- trigonal NaLi2AcP2 [P-3m1], -1.6% uniaxial strain along [0001]: r2SCAN strong-absorption onset (α = 10 μm⁻¹) 1.860 eV, reflectance (589 nm) 31.84 %, 589 nm refractive index 3.427, Im(ñ) at 589 nm 0.718, 193 nm refractive index 1.451, Im(ñ) at 193 nm 2.476
- tetragonal Ti4O4TeS3 [I4mm], on the lattice of Zr4O4TeS3: r2SCAN+D3(BJ) strong-absorption onset (α = 10 μm⁻¹) 1.125 eV, reflectance (589 nm) 40.38 %, 589 nm refractive index 3.800, Im(ñ) at 589 nm 1.567, 193 nm refractive index 1.331, Im(ñ) at 193 nm 1.071
- Fr2NaLiSe2 [P-4m2], +3% uniaxial strain along [100], other dimensions held: sX-LDA strong-absorption onset (α = 10 μm⁻¹) 3.323 eV, reflectance (589 nm) 15.84 %, 589 nm refractive index 2.322, Im(ñ) at 589 nm 0.005, 193 nm refractive index 1.529, Im(ñ) at 193 nm 1.320
- hexagonal CeNiPb [P6_3/mmc]: TASK (remark: doubtful: so small a gap may close between the k-points) strong-absorption onset (α = 10 μm⁻¹) 0.277 eV, reflectance (589 nm) 48.78 %, 589 nm refractive index 2.960, Im(ñ) at 589 nm 2.727, 193 nm refractive index 1.684, Im(ñ) at 193 nm 2.566